First-principles data

Cs2AuScH6 (Cm) was studied in HSE06 hybrid DFT, where its calculated band gap Eg equals 3.2 eV.